DFT results

gas-phase reaction SiI → Si + I by PBE0-D3(BJ) → Si-I distance to the leaving ligand in the reactant 2.445 Å, total Wiberg-Mayer bond order to the leaving ligand 1.38, relaxed force constant of the bond that breaks 177 N/m, Bader charge on the leaving ligand in the reactant -0.55 e, electronic dissociation energy to unrelaxed fragments 326 kJ/mol